We ran r2SCAN+rVV10 on rhombohedral AlLiNa2F6 (R3) and found that its calculated Eg^dir is 8.37 eV.
When orthorhombic TlC2N3 (Cmcm) is calculated with hybrid DFT (HSE06), the calculated Eg^dir is 4.22 eV.
When LiNbS2 (R3m) is calculated with hybrid DFT (HSE06), the calculated Eg^dir is 2.02 eV.
When CaBr2 (Pbcn) is calculated with r2SCAN+rVV10, the calculated Eg^dir is 5.31 eV.
We ran DFT (r2SCAN) on tetragonal SnCa4SeS4 (I4/m) and found that its calculated Eg^dir is 1.65 eV and its bandgap calculated with spin–orbit coupling (SOC) is 1.42 eV.
When TbOBr (P4/nmm) is calculated with hybrid DFT (HSE06) (remark: 4f levels left out), the calculated Eg^dir is 5.58 eV.
When hexagonal YCsTe2 (P63/mmc) is calculated with hybrid DFT (HSE06), the calculated Eg^dir is 2.79 eV.
We ran hybrid DFT (HSE06) on monoclinic AlNbO4 (C2/m) and found that its calculated Eg^dir is 5.37 eV.
When tetragonal HgCsCl3 (P4/mmm) is calculated with hybrid DFT (HSE06), the calculated Eg^dir is 3.86 eV.
We ran hybrid DFT (HSE06) on rhombohedral ScAgS2 (R-3m) and found that its calculated Eg^dir is 2.99 eV and its density ρ is 4.60 g/cm3.
We ran hybrid DFT (HSE06) on trigonal CoLiK2Cl6 (P-3m1) and found that its calculated Eg^dir is 3.54 eV.
When monoclinic NaSH (P21/m) is calculated with hybrid DFT (HSE06), the calculated Eg^dir is 4.52 eV.
When monoclinic NbOBrCl (C2) is calculated with hybrid DFT (HSE06), the calculated Eg^dir is 1.93 eV.
When cubic ZnMg3O4 (Pm-3m) is calculated with hybrid DFT (HSE06), the calculated Eg^dir is 5.29 eV.
We ran hybrid DFT (HSE06) on MgZn(SeCN)4 (P1) and found that its calculated Eg^dir is 4.35 eV.
When KSbBr2F2 (P2/c) is calculated with hybrid DFT (HSE06), the calculated Eg^dir is 4.26 eV.
We ran hybrid DFT (HSE06) on tetragonal Cu2Sr3S2F4 (I4/mmm) and found that its calculated Eg^dir is 3.03 eV.
We ran optB86b-vdW on monoclinic TcW2AsSe5 (Cm) and found that its calculated Eg^dir is 1.10 eV.
We ran DFT (r2SCAN) on monoclinic ZnCdSr2O4 (Cm) and found that its calculated Eg^dir is 2.05 eV.
When hexagonal InNa2O2F (P63/mmc) is calculated with DFT (r2SCAN), the calculated Eg^dir is 3.15 eV.
We ran hybrid DFT (HSE06) on orthorhombic AlCdSiAs3 (C2221) and found that its calculated Eg^dir is 1.91 eV.
We ran hybrid DFT (HSE06) on tetragonal Bi3O2S2Cl (P4/nmm) and found that its calculated Eg^dir is 1.28 eV.
When rhombohedral OsLa2I2 (R-3m) is calculated with hybrid DFT (HSE06), the calculated Eg^dir is 0.67 eV.
When Sr(HF)2(HF2)F (Pcca) is calculated with hybrid DFT (HSE06), the calculated Eg^dir is 9.82 eV.